{"compound": "reaction Ir(EtCp)(cod)* → Ir(cyclo[C(CHCH3)CHCHCHCH])(cod)* + H* on Ir(211) precovered with 5.5 H per nm²", "system": "1.82 nm² cell, cod: 1,5-cyclooctadiene", "method": "RPBE//rev-vdW-DF2", "remark": "an adsorbate's ring lies on the surface, and has nearly left its metal; the reactant is unbound in this method, so this means little", "activation energy from the adsorbed reactant [eV]": 0.81}
{"compound": "hexagonal La2O3", "space_group": "P-3m1", "system": "Y on La's site next to a vacancy of O, in its lowest form at each charge", "method": "HSE", "remark": "not checked against measurements", "relaxation volume ΔV_rel of the +2 charge state, Fermi energy at the valence band edge [Å³]": -2.2, "charge-state +2 relaxation volume, Fermi level pinned to the conduction band edge [Å³]": -0.5, "dΔE_f/dε for (001) in-plane biaxial strain (positive in tension), q = +2, ε_F = 0 at the VBM [meV/%]": 102, "∂E_form/∂ε for [100] uniaxial loading with free lateral relaxation, tensile strain positive, charge +2, Fermi energy at the VBM [meV/%]": 17}
{"compound": "bare CoSi2(111), ending in a Si-Co-Si trilayer", "system": "ordered monolayer of the carboxylic acid C9H18O2 (R-COOH → RCOO* + ½ H2, R = octyl), surface density 3.28 molecules per nm², 2 in each cell", "method": "rev-vdW-DF2", "remark": "this kind of calculation missed its lab check; such tilts were far too large", "average cant angle of the tails, measured from the surface normal [degrees]": 55}
{"compound": "Nb2N", "space_group": "P-31m, no. 162", "system": "Ir substituting for Nb (IrNb)", "method": "r²SCAN", "Ir Bader charge [e]": -0.75, "μ(Ir) [Bohr magnetons]": 0, "relaxation volume [Å³]": -1.0, "minimum Ir-N distance [Å]": 2.07}
{"compound": "amorphous mixed oxide of indium, gallium and zinc in the atomic proportions 2:3:1", "system": "O atom (bonded to 2 In, 1 Ga and 1 Zn; 2.87 Å from the defect) at an O vacancy (charge +2; the missing O was bonded to 2 In, 1 Ga and 1 Zn; nearest metals In at 2.3 Å, Zn at 2.3 Å, In at 2.9 Å, Ga at 2.9 Å and Ga at 3.4 Å)", "method": "HSE06 on r2SCAN geometries", "remark": "such values missed their lab check; a learned potential made the glass", "¹⁷O quadrupolar coupling constant C_Q [MHz]": 3.39}
{"compound": "reaction cyclo[CCCHCHCH]* → CCHCHCHC* on Mo(110) precovered with 10.7 O per nm²", "system": "A = 1.12 nm²", "method": "r2SCAN+rVV10//rev-vdW-DF2", "remark": "the same calculation in rev-vdW-DF2 missed its lab check on clean surfaces' barriers; the layer has a lower arrangement that the search missed", "activation energy from the adsorbed reactant [eV]": 0.77, "transition-state energy relative to that on the clean surface, both referenced to the gas phase [eV]": 1.09}
{"compound": "initially bare Si0.5Ge0.5(100), with buckled dimers (p(2×2)), after adsorbing 9.8 H per nm²", "system": "removal of one surface atom as GeH4(g), 1.23 nm² cell", "method": "RPBE//r2SCAN+rVV10", "remark": "not checked against measurements; a rebuilt layer, which a real surface needn't reach; an upper bound; one random arrangement of the alloy", "E_rem, lowest value among the sites found, any ligands sourced from the surface [eV]": 2.24}
{"compound": "a single Mo adatom at a B step (with a triangular microfacet) of fcc Co(111)", "method": "r2SCAN+rVV10", "remark": "the adatom is metastable, as it's lower once it enters or rearranges the surface; functionals disagree on its spin", "step-foot site energy referenced to the terrace [eV]": -0.710}
{"compound": "Cl substituting for Cu at the coincidence interface of Al-terminated θ-CuAl2(001) with O-terminated α-quartz SiO2(0001)", "system": "one solute atom per 1.08 nm², matched at 3:5 surface cells, rotated by 15°, SiO2 strained by 3.5% and -0.4%", "method": "RPBE", "remark": "not checked against measurements; an idealized interface, with no sites tried inside the SiO2; the partner has distorted; a lower structure may exist; the solute relaxes over 1 Å off that site", "segregation energy from its most stable form, off the lattice sites beside an empty Cu site, in bulk CuAl2 (negative if bound) (most stable site) [eV]": -2.95}
{"compound": "a-In-Zn-O (cation ratio In:Zn = 2:1)", "system": "In atom (bonded to 6 O; 3.67 Å from the defect) at interstitial H (charge +1; as a hydroxyl; nearest metals In at 2.6 Å, In at 2.7 Å, In at 2.8 Å, In at 2.9 Å and In at 3.0 Å)", "method": "r²SCAN", "remark": "such values missed their lab check, which had only other elements; a learned potential made the glass", "¹¹⁵In quadrupolar coupling constant C_Q [MHz]": 279, "asymmetry η_Q of the quadrupole coupling tensor": 0.82}
{"compound": "amorphous mixed oxide of indium, gallium and zinc in the atomic proportions 4:1:1", "system": "O atom (bonded to 1 In and 2 Ga at 1.87 to 2.22 Å), pristine, quenched model 6", "method": "r²SCAN", "remark": "such values missed their lab check; a learned potential made the glass", "¹⁷O quadrupolar coupling constant C_Q [MHz]": 5.10, "asymmetry η_Q of the quadrupole coupling tensor": 0.22}
{"compound": "amorphous MgAl2O4", "system": "one triplet O2 molecule, at one cell's bottleneck, centred 1.03 Å from the nearest atom of the undisturbed glass, closest contact O to Al 1.90 Å", "method": "PBE0-D3(BJ) on r2SCAN+rVV10 geometries", "remark": "not checked against measurements; a learned potential made the glass; bonds of the glass change; the search can miss sites where the gas takes an electron or reacts; for the intact gas, which may also react with the glass; the gas reacts beyond the saddle; the barrier is only a lower bound for its path; the gas is partly an ion, which semilocal DFT favours; some of the gas's spin passes to the glass; a lower path may be missing", "permeation activation energy E_P (maximum along the most favorable pathway through the glass, measured from the free gas) [eV]": 3.58, "migration energy E_m (deepest site to the peak of the lowest-barrier path across the glass) [eV]": 2.61}
{"compound": "antipolar orthorhombic (Pbca) HfO2 with Y on 6.25% of the cation sites and compensating vacancies on 1.56% of the O sites, with the dopants filling adjacent cation planes in turn, normal to the polar phase's c axis", "system": "stress-free, Hf30Y2O63 cell", "method": "HSE06 on r2SCAN+rVV10 geometries", "remark": "not checked against measurements", "highest occupied electronic level measured from that of the polar Pca2_1 structure, with energies lined up at the anions [eV]": -0.11, "conduction band minimum relative to that of the polar Pca21 phase (aligned at the anions) [eV]": 0.06}
{"compound": "cubic In2O3", "system": "O self-interstitial (O(i)), charge -2, C3 symmetry, local vibrational mode: the 2nd highest of 3, mostly of atoms other than the defect's O", "method": "RPBE at r2SCAN's lattice", "remark": "its lab check passed, but had no case like this", "harmonic wavenumber for a supercell of 80 lattice sites with single-k-point sampling [cm⁻¹]": 686}
{"compound": "monoclinic ZrO2", "space_group": "P21/c", "system": "Al on Zr's site next to C on O's site, in its lowest form at each charge", "method": "HSE", "remark": "the supercell may bias an open shell's anisotropy; not checked against measurements", "(+2/+1) charge transition level above the VBM at -1.5% hydrostatic volume change [eV]": 3.259, "(+2/+1) charge transition level above the VBM at +1.5% hydrostatic volume change [eV]": 3.334, "ε(+2/+1) − E_VBM at -2% biaxial (001) strain [eV]": 3.368, "ε(+2/+1) − E_VBM at +2% biaxial (001) strain [eV]": 3.271, "(+2/+1) charge transition level above the VBM at -1% strain under uniaxial stress along [100] [eV]": 3.330, "(+2/+1) charge transition level above the VBM at +1% strain under uniaxial stress along [100] [eV]": 3.254}
{"compound": "single iron atom on the (100) face of nickel", "method": "transition-state theory on r2SCAN+rVV10 with RPBE's prefactor", "remark": "this method missed its lab check on barriers", "per-path rate constant for hopping in the lowest-barrier direction at 25 °C [s⁻¹]": 1.8, "per-path rate constant for hopping in the lowest-barrier direction at 100 °C [s⁻¹]": 530, "per-path rate constant for hopping in the lowest-barrier direction at 250 °C [s⁻¹]": 350000, "per-path rate constant for hopping in the lowest-barrier direction at 400 °C [s⁻¹]": 1.3e+07}